Calculated properties

* TaGe [I41md]: RPA@r²SCAN formation energy -0.1 eV/atom
* ZrNiGe [P-62m]: r2SCAN N(E) within ~0.2 eV of E_F 0.492 states/eV per atom
* AgHg2AlS4 [I-42m]: PET-MAD-S 1.6 (machine-learned potential) formation energy -0.6 eV/atom
* CuIn2 [Fm-3m]: PBEsol (remark: doubtful: differences from other cells or methods may come from unequal k-meshes, smearings or other settings) average linear thermal expansion coefficient at 300 K 19.22 ppm/K, Grüneisen coefficient at a temperature of 300 K 2.021
* Al3B2P3As2 [R3m], -1.5% biaxial strain parallel to (0001): r2SCAN energy relative to the unstrained structure 5.341 meV/atom, ⟨σ_∥⟩ (tension positive) -3.283 GPa
* BaCdPt2O6 [Amm2]: MACE-MPA-0 (machine-learned potential) formation energy -1.2 eV/atom
* PtB [P63/mmc]: HSEsol N(E) within ~0.2 eV of E_F 0.278 states/eV per atom, average band velocity magnitude at E_F 8.156 10⁵ m/s
* Li2AlCoO4 [P2/m]: r2SCAN (remark: without LO-TO splitting) highest optical phonon frequency at Γ 671 cm^-1
* TaVSi2 [P2/m]: TM mean atomic volume 14 Å³ per atom
* Hf2N2Te [Immm]: PBEsol (remark: doubtful) average ε_∞ 9.804, zero-frequency electronic refractive index (directional average) 3.131
* Ir5Ni [P4/mmm]: PBEsol+SOC N(E) within ~0.2 eV of E_F 1.058 states/eV per atom
* MoPAs [Cmc2_1]: BEEF-vdW N(E) within ~0.2 eV of E_F 0.182 states/eV per atom